Computed values

Nb2PdS6 (space group C2/m), holes by r²SCAN with spin–orbit coupling (remark: The undoped crystal's own electrons and holes change the coefficient by 10 μV/K or more up to 10²⁰ per cm³ at 300 K, up to 10²⁰ at 600 K and up to 10²¹ at 900 K, and the second set's often at heavier doping and lower temperature too. Those values, of which some even have their sign reversed, hang on the overlap, and on giving electrons and holes the same relaxation time. r2SCAN can close a real gap. HSE06 gives these bands a gap of 0.01 eV) => Seebeck coefficient α for a doping density of 1e+18/cm³ at 600 K -21 μV/K, Seebeck coefficient α for a doping density of 1e+19/cm³ at 600 K -21 μV/K, Seebeck coefficient α for a doping density of 1e+20/cm³ at 600 K -19 μV/K, Seebeck coefficient α for a doping density of 1e+21/cm³ at 600 K 11 μV/K
O6ScVY2 (space group R3) by r²SCAN+U and HSE06 => high-frequency dielectric constant 4.19, ionic contribution to the dielectric constant 14.9, index of refraction 2.05, Δn 0.063, sub-gap reflectivity R 0.118, electronic part of the polarisability (α_el) 15.1 Å³ per formula unit
C2LaRh (space group P4_1), CB electrons by r²SCAN with spin–orbit coupling (remark: The undoped crystal's own electrons and holes change the coefficient by 10 μV/K or more up to 10²⁰ per cm³ at 300 K, up to 10²¹ at 600 K and up to 10²¹ at 900 K, and the second set's often at heavier doping and lower temperature too. Those values, of which some even have their sign reversed, hang on the gap, and on giving electrons and holes the same relaxation time. r2SCAN can close a real gap. HSE06 gives these bands a gap of 0.19 eV) => Seebeck coefficient α for a doping density of 1e+18/cm³ at 600 K 28 μV/K, Seebeck coefficient α for a doping density of 1e+19/cm³ at 600 K 24 μV/K, Seebeck coefficient α for a doping density of 1e+20/cm³ at 600 K -16 μV/K, Seebeck coefficient α for a doping density of 1e+21/cm³ at 600 K -120 μV/K
Lu3Au3Sb4 (space group I-43d) by DFT-r2SCAN => 1D u_rms(Lu) at 298 K 0.099 Å, 1D u_rms(Au) at 298 K 0.097 Å, 1D u_rms(Sb) at 298 K 0.086 Å
rubidium ozonide (space group P2_1/c) by DFT-r2SCAN => mean phonon frequency ⟨ω⟩ for Rb atoms 77 cm^-1, mean phonon frequency ⟨ω⟩ for O atoms 373 cm^-1
magnesium sulphide (space group R3m), T/K = 300 by DFT-r2SCAN => lattice thermal conductivity along the a axis within a single 100 nm grain 18 W m-1 K-1, lattice contribution to the thermal conductivity along b within one grain of size 100 nm 18 W m-1 K-1, c-axis lattice thermal conductivity of a single 100 nm grain 15 W m-1 K-1
Ag2MnS4Sn (space group I-42m), T/K = 300 by DFT-r2SCAN => cubic anharmonic force as a percentage of the harmonic force at classical thermal displacements 23, percentage contribution of four-phonon processes to the scattering of heat-carrying phonons 35, percentage of κ_lat carried by phonon coherences 13
Na2O7Te2 (space group Imma), T/K = 300 by DFT-r2SCAN => cubic anharmonic force as a percentage of the harmonic force at classical thermal displacements 14, percentage contribution of four-phonon processes to the scattering of heat-carrying phonons 17, percentage of κ_lat carried by phonon coherences 19
FeMgO14P4V (space group P1) by r²SCAN+U and HSE06 (remark: signs depend on the cell's orientation) => piezoelectric charge coefficient d31 1.8 pC/N, piezoelectric charge coefficient d32 0.3 pC/N, piezoelectric charge coefficient d33 0.1 pC/N, piezoelectric charge coefficient d34 -1.4 pC/N, piezoelectric charge coefficient d35 1.3 pC/N, piezoelectric charge coefficient d36 1.2 pC/N
GaLa3O6 (space group Cmc2_1) by DFT-r2SCAN => phonon frequency ω of the mode with the highest Raman intensity 357 cm^-1, integrated intensity of the strongest Raman line as a percentage of the total 11, scattering efficiency of the strongest Raman line 55 ×10⁻⁹ per cm per sr, sum of the scattering efficiencies of all Raman lines 490 ×10⁻⁹ per cm per sr, isotropic average of the electronic dielectric tensor 4.02
tungsten(VI) oxytetrabromide (space group I4), T/K = 600 by r²SCAN+rVV10 => lattice thermal conductivity along the a axis within a single 100 nm grain 0.38 W m-1 K-1, lattice contribution to the thermal conductivity along b within one grain of size 100 nm 0.38 W m-1 K-1, c-axis lattice thermal conductivity of a single 100 nm grain 2.7 W m-1 K-1
GeNaO5Ta (space group C2/c), CB electrons by r²SCAN with spin–orbit coupling => highest power factor normalised by the relaxation time at room temperature with a Seebeck coefficient of magnitude no less than 100 microvolts per K 3.7 ×10¹⁰ W/(m K² s), highest power factor normalised by the relaxation time at 600 K with a Seebeck coefficient of magnitude no less than 100 microvolts per K 14 ×10¹⁰ W/(m K² s)